DFT results

Ga₂GeTe (I-42d, tetragonal) by r2SCAN+rVV10 -> vibrational free energy (50 K) 28 meV/atom, vibrational free energy (100 K) 22 meV/atom, vibrational free energy (200 K) 0.0 meV/atom, vibrational free energy (298 K) -33 meV/atom, vibrational free energy (600 K) -178 meV/atom, vibrational free energy (1000 K) -431 meV/atom
GeTe₂F₁₂ (Pnnm, orthorhombic) by r2SCAN+rVV10 -> vibrational free energy (50 K) 55 meV/atom, vibrational free energy (100 K) 52 meV/atom, vibrational free energy (200 K) 38 meV/atom, vibrational free energy (298 K) 15 meV/atom, vibrational free energy (600 K) -92 meV/atom, vibrational free energy (1000 K) -291 meV/atom